Simulation summary

Task: estimate the EAM (force field) result for monoclinic ordered Mo0.5W0.5Pt2 [C2/m, No. 12].
Answer: lowest Γ-point phonon frequency excluding acoustic modes (imaginary reported as negative) 39.54 cm^-1

Q: What does PET-OMAD-S (machine-learned potential) give for Zr4PtGa [I422]?
A: The lowest Γ-point phonon frequency excluding acoustic modes (imaginary reported as negative) is 80.78 cm^-1.